DFT results

- 4H-silicon carbide, oxygen–phosphorus defect pair (OC–PSi), 4H polytype, charge +2, spin 1/2, on the hexagonal site of C and the quasi-cubic site of Si, about Cs symmetry, nucleus: Si with 4 C at 1.87 to 1.91 Å, 2.91 Å from the atom with the most spin: PBEsol on HSE06 geometries (remark: the isotropic part lacks core polarization) ²⁹Si isotropic hyperfine coupling constant -30.0 MHz, silicon-29 dipolar hyperfine coupling constant (A∥ − A<sub>iso</sub>)/2 -3.68 MHz
- c-silicon, technetium interstitial (Tc<sub>i</sub>), charge 0, spin 1/2, about D2d symmetry, nucleus: Si with 4 Si at 2.33 to 2.36 Å, 4.78 Å from the atom with the most spin, mean of 4 alike: r2SCAN on HSE06 geometries (remark: sensitive to the k-mesh; the isotropic part lacks core polarization) ²⁹Si isotropic hyperfine coupling constant 6.14 MHz, silicon-29 dipolar hyperfine coupling constant (A∥ − A<sub>iso</sub>)/2 0.28 MHz